First-principles data

Within HSE06, the (001) face of YZr5In6 (Immm) (20.0 Å thick layer) is found to have a theoretical energy gap of 0.00 eV.